* Ba₃MgRuIrO₉ [#164]: r2SCAN shifted to the HSE06 gap calculated onset above band gap 0.11 eV, onset of direct absorption at 10 per μm 1.49 eV, efficiency of an ideal solar cell 0.5 μm thick by direct absorption 30.4 %
* Ag₆SeSF₂ [#1]: r2SCAN shifted to the HSE06 gap calculated onset above band gap 0.61 eV, onset of direct absorption at 10 per μm 2.48 eV, direct absorption at 589 nm 3.7 per μm, efficiency of an ideal solar cell 0.5 μm thick by direct absorption 14.9 %
* PdGeS [#29]: r2SCAN shifted to the HSE06 gap calculated onset above band gap 0.46 eV, onset of direct absorption at 10 per μm 1.20 eV, direct absorption at 589 nm 45 per μm, efficiency of an ideal solar cell 0.5 μm thick by direct absorption 9.8 %
* Fr2Sr2BiSb [P4mm]: r2SCAN shifted to the HSE06 gap + spin-orbit coupling calculated onset above band gap 0.48 eV, onset of direct absorption at 10 per μm 1.99 eV, direct absorption at 589 nm 12 per μm, efficiency of an ideal solar cell 0.5 μm thick by direct absorption 22.2 %
* calcium ruthenium iridium oxide Ca₂RuIrO₆ [#12]: r2SCAN shifted to the HSE06 gap calculated onset above band gap 0.28 eV, onset of direct absorption at 10 per μm 1.81 eV, direct absorption at 589 nm 16 per μm, efficiency of an ideal solar cell 0.5 μm thick by direct absorption 23.6 %
* terbium(III) telluride [#70]: r2SCAN+rVV10 shifted to the HSE06 gap (remark: 4f levels left out) calculated onset above band gap 0.90 eV, onset of direct absorption at 10 per μm 2.20 eV, direct absorption at 589 nm 2.1 per μm, efficiency of an ideal solar cell 0.5 μm thick by direct absorption 11.6 %
* NaNpTe₂O₈ [#2]: r2SCAN shifted to the HSE06 gap calculated onset above band gap 0.19 eV, onset of direct absorption at 10 per μm 2.84 eV, direct absorption at 589 nm 0.00 per μm, efficiency of an ideal solar cell 0.5 μm thick by direct absorption 11.8 %
* YAgTeS [#4]: r2SCAN+rVV10 shifted to the HSE06 gap calculated onset above band gap 0.55 eV, onset of direct absorption at 10 per μm 2.55 eV, direct absorption at 589 nm 2.5 per μm, efficiency of an ideal solar cell 0.5 μm thick by direct absorption 20.4 %